First-principles data

formula, space group, method, remark, volume per atom [Å3/atom]
Sc4P2SbAsO16, Immm, HSE06 hybrid DFT, -, 10
CsZnI3, C2/m, MACE-MPA-0 (machine-learned potential), -, 49
Ca2MgAsSb, Cmc21, r2SCAN meta-GGA, -, 28
Ti3Pd5, P4/mmm, PET-OMat-S (machine-learned potential), -, 16
CuWS4, C2/c, rev-vdW-DF2, -, 20
MnFe4Ni2Ga, Amm2, r2SCAN meta-GGA, doubtful, 12
Au6Ag2Ge, Cmmm, PET-MAD-S 1.6 (machine-learned potential), -, 18
RuIrO4, I41md, r²SCAN+rVV10, -, 10